Simulation summary

r²SCAN predicts that CsCl-type LaIn (Pm-3m) has a reflection dip wavelength λ<sub>dip</sub> of 650 nm and a reflectivity at the dip wavelength of 56 %.
r²SCAN gives orthorhombic calcium lead titanium oxide CaPbTi<sub>2</sub>O<sub>6</sub> (Amm2) an energy above the ground-state hull of 13 meV/atom, a cohesive energy per atom of 6.11 eV per atom, a D<sub>calc</sub> of 5.72 g/cm³ and a formation energy per atom including spin-orbit coupling of -2.952 eV per atom.